## rhombohedral GeInTe3 in R-3
r2SCAN+rVV10 results
volume: 31.8 Å³/atom

## BaW2O6 in C2/m
r2SCAN+U results
volume: 15.7 Å³/atom